First-principles data

crystal, space group, functional, result
lithium yttrium palladium phosphide LiYPd2P2, No. 164, r2SCAN, Vzz(P) 1.89 ×10²¹ V/m²; electric field gradient asymmetry η at the phosphorus nucleus 0.00
manganese nickel copper antimonide Mn2NiCuSb2, No. 160, r2SCAN, Vzz(Ni) 0.27 ×10²¹ V/m²; electric field gradient asymmetry η at the nickel nucleus 0.00; magnitude of the Ni quadrupole coupling constant 1.07 MHz; highest Ni NQR frequency 0.537 MHz; Vzz(Cu) -0.04 ×10²¹ V/m²; electric field gradient asymmetry η at the copper nucleus 0.00